Calculated properties

amorphous Zr20.6Al13.1Ti1.8O64.5; r2SCAN with HSE06's shift (remark: a learned potential made the glass); calculated E_g (Tauc): 4.83 eV; real part of the refractive index at 633 nm: 2.044
amorphous B25.1Si9Mg5.1O60.8; r2SCAN with HSE06's shift (remark: a learned potential made the glass); calculated E_g (Tauc): 7.37 eV; real part of the refractive index at 633 nm: 1.478
amorphous Ta52Ba19Ti17Ge12 oxide; r2SCAN with HSE06's shift (remark: a learned potential made the glass); calculated E_g (Tauc): 4.57 eV; real part of the refractive index at 633 nm: 2.012
amorphous arsenic-antimony-selenium (43 at.% As, 18 at.% Sb and 39 at.% Se); r2SCAN with HSE06's shift (remark: a learned potential made the glass; this method failed a lab check: Tauc gap, between like materials); calculated E_g (Tauc): 1.02 eV
amorphous Ge31S54Se15; r2SCAN with HSE06's shift (remark: a learned potential made the glass; this method failed a lab check: Tauc gap, between like materials); calculated E_g (Tauc): 2.21 eV
amorphous (Al0.75Sc0.25)2O3; r2SCAN with HSE06's shift (remark: a learned potential made the glass); calculated E_g (Tauc): 5.88 eV; real part of the refractive index at 633 nm: 1.797
amorphous Sn18.2In12.7Al5.5O63.6; r2SCAN with HSE06's shift (remark: a learned potential made the glass); calculated E_g (Tauc): 2.40 eV; real part of the refractive index at 633 nm: 2.045
amorphous Pb19Te20.6O60.3; r2SCAN with HSE06's shift (remark: a learned potential made the glass); calculated E_g (Tauc): 3.47 eV; real part of the refractive index at 633 nm: 2.161
amorphous Hf19.2Nb10.7Si1.6O68.5; r2SCAN with HSE06's shift (remark: a learned potential made the glass); calculated E_g (Tauc): 4.48 eV; real part of the refractive index at 633 nm: 2.067
amorphous arsenic-antimony-sulfur (37 at.% As, 23 at.% Sb and 40 at.% S); r2SCAN with HSE06's shift (remark: a learned potential made the glass; this method failed a lab check: Tauc gap, between like materials); calculated E_g (Tauc): 1.12 eV
amorphous Al14.1La14.1Hf9.9O62; r2SCAN with HSE06's shift (remark: a learned potential made the glass); calculated E_g (Tauc): 5.79 eV; real part of the refractive index at 633 nm: 1.940
amorphous Hf21.1Al5.6Zr5.6Ba2.8O64.8; r2SCAN with HSE06's shift (remark: a learned potential made the glass); calculated E_g (Tauc): 5.41 eV; real part of the refractive index at 633 nm: 2.020
amorphous Hf23.9La16.6O32.7N26.7; r2SCAN with HSE06's shift (remark: a learned potential made the glass); calculated E_g (Tauc): 3.26 eV; real part of the refractive index at 633 nm: 2.373
amorphous Ti72Zr28 oxide; r2SCAN with HSE06's shift (remark: a learned potential made the glass); calculated E_g (Tauc): 4.12 eV; real part of the refractive index at 633 nm: 2.345
glassy Hf-Ba-O (cation ratio Hf:Ba = 71:29); r2SCAN with HSE06's shift (remark: a learned potential made the glass); calculated E_g (Tauc): 5.42 eV; real part of the refractive index at 633 nm: 1.955
amorphous (Zr0.76Hf0.12Ti0.12)O2; r2SCAN with HSE06's shift (remark: a learned potential made the glass); calculated E_g (Tauc): 4.59 eV; real part of the refractive index at 633 nm: 2.191
amorphous Si18B12Ge5.3O64.7; r2SCAN with HSE06's shift (remark: a learned potential made the glass); calculated E_g (Tauc): 6.79 eV; real part of the refractive index at 633 nm: 1.474
amorphous Al13.1Ta12.1Ti8.4O66.5; r2SCAN with HSE06's shift (remark: a learned potential made the glass); calculated E_g (Tauc): 4.30 eV; real part of the refractive index at 633 nm: 2.022
amorphous Si31.7Y10.6O14.4N43.3; r2SCAN with HSE06's shift (remark: a learned potential made the glass); calculated E_g (Tauc): 4.26 eV; real part of the refractive index at 633 nm: 2.037
amorphous Hf-doped Ta2O5 (14 cation % Hf); r2SCAN with HSE06's shift (remark: a learned potential made the glass); calculated E_g (Tauc): 4.66 eV; real part of the refractive index at 633 nm: 2.076
amorphous (Zr0.52Hf0.39Si0.09)O2; r2SCAN with HSE06's shift (remark: a learned potential made the glass); calculated E_g (Tauc): 5.23 eV; real part of the refractive index at 633 nm: 2.110
amorphous germanium-tellurium (44 at.% Ge and 56 at.% Te); r2SCAN with HSE06's shift (remark: a learned potential made the glass; this method failed a lab check: Tauc gap, between like materials); calculated E_g (Tauc): 0.423 eV
amorphous germanium-arsenic-antimony-selenium (12 at.% Ge, 18 at.% As, 25 at.% Sb and 45 at.% Se); r2SCAN with HSE06's shift (remark: a learned potential made the glass; this method failed a lab check: Tauc gap, between like materials); calculated E_g (Tauc): 1.00 eV
amorphous tin-germanium-silicon-tellurium (13 at.% Sn, 20 at.% Ge, 25 at.% Si and 42 at.% Te); r2SCAN with HSE06's shift (remark: a learned potential made the glass; this method failed a lab check: Tauc gap, between like materials); calculated E_g (Tauc): 0.716 eV